Calculated properties

Task: estimate the r2SCAN result for the (105) surface of Ba3Mg2As2F4 (space group I4/mmm).
Answer: surface energy per unit area 0.5 J/m^2

Task: estimate the r2SCAN result for the (310) surface of ZnSb2 (space group Pbca).
Answer: surface energy per unit area 0.4 J/m^2